First-principles data

With r2SCAN+rVV10, we obtain for Sb/MgO(100) (single adatom, bare surface) a d_min(adatom–O) at the saddle point of the lowest-energy hopping path of 3.34 Å, an elevation above the unadsorbed surface's outermost atom at the activated state of the easiest hop of 2.99 Å, a Bader charge at the transition state of the lowest-barrier hop of -0.06 e and an abs(ms) of the adatom from Hirshfeld partitioning, saddle point of the lowest-barrier hop of 2.61 Bohr magnetons.